compound & symmetry & system & functional & remark & result \\
\hline
C-for-S substitution in suspended single-layer SnS with puckered (phosphorene-like) structure & - & - & r2SCAN+rVV10 & not checked against measurements & formation energy when neutral (from graphite and α-S) 4.67 eV \\
the gas-phase dissociative electron attachment e⁻ + GeCl3(NSi2H6) → GeCl2(NSi2H6) + Cl⁻ & - & - & B2GP-PLYP-D3(BJ)//ωB97X-D3(BJ) & not checked against measurements & thermochemical threshold energy at 0 K 0.37 eV \\
SiH$_{3}$CH$_{3}$* on Si-terminated C54-TiSi$_{2}$(111) & - & - & optB88-vdW//rev-vdW-DF2 & the same calculation in rev-vdW-DF2 missed its lab check & adsorption energy (negative if bound) -0.43 eV; formation energy (against CH4(g), SiH4(g) and H2(g)) -0.18 eV \\
Cu & Fm$\bar{3}$m & N adatom on the (100) surface, unreconstructed, with the step along [011], on the vicinal (9 -1 1) surface with terraces 11.4 Å wide, one N per 7.6 Å of step, with N in the terrace's middle, bonded to 4 Cu of the terrace and 1 Cu beneath the surface & PBEsol & - & height above the unrelaxed terrace 0.48 Å; shortest N-Cu distance 1.89 Å \\
non-crystalline InGaZnO$_{4}$ & - & Ga atom (bonded to 4 O at 1.84 to 1.87 Å) (the highest in coupling of 3 such), pristine structure from quench run 8 & LAK on r2SCAN geometries & such values missed their lab check; a learned potential made the glass & quadrupole coupling C_Q of ⁷¹Ga 11.0 MHz \\
gas-phase EI fragmentation pathway NiPr$_{2}$ + e⁻ → [CH$_{3}$CHNCH(CH$_{3}$)$_{2}$]⁺ + CH$_{3}$ + 2e⁻ & - & parent molecule: diisopropylaminyl radical & B2GP-PLYP-D3(BJ)//ωB97X-D3(BJ) & not checked against measurements & thermochemical threshold energy at 0 K 9.15 eV \\
zinc-blende AlP & F$\bar{4}$3m & boron replacing phosphorus (B$_{P}$), net charge -2 per defect, number density 1 x 10^20/cm^3, scattering by free charge carriers excluded & HSE06 (partly with r2SCAN force constants) + T-matrix and Boltzmann transport & the same calculation in r2SCAN missed its lab check on dopants that give free carriers; the defect's scattering is probably a little low & reduction of the lattice thermal conductivity at 300 K 23 %; added thermal resistivity at 300 K 2.8 m K/kW \\
MoSi2 & I4/mmm & Zn migration by the interstitial mechanism & PBEsol on r2SCAN geometries & not checked against measurements; may not be converged with the cell's size & solution energy at the highest saddle (against bulk Zn) 7.11 eV \\